DFT results

| compound | space group | case | functional | work function Φ [eV] |
|---|---|---|---|---|
| TaNiGe | No. 62 | (001) facet, d_slab = 3.6 Å | HSEsol | 4.21 |
| HfZn₂Ga₂ | No. 63 | (110) facet, d_slab = 7.6 Å | optPBE-vdW | 4.16 |
| TiPtAu | No. 129 | (001) facet, d_slab = 8.5 Å | DFT (PBEsol) | 5.15 |
| V3Rh7 | - | (100) film, about 13 Å thick ({110} on the underlying cubic axes), with Pt for the outermost Rh | HSE06 hybrid DFT | 4.39 |
| Sc2C | P-3m1 | (10-10) surface, 11.4 Å film | DFT-LDA | 2.05 |
| HfIrSn | No. 216 | (110) facet, d_slab = 11.1 Å | r2SCAN meta-GGA | 4.13 |
| CrRh2 | I4/mmm | (001) surface, 11.0 Å film | vdW-DF-C09 | 4.57 |
| Ni₄Au₂Si₇ | - | film with its surfaces parallel to the (001) planes, thickness ≈ 8 Å, Pt substituted for the outermost Ni | r2SCAN meta-GGA | 5.13 |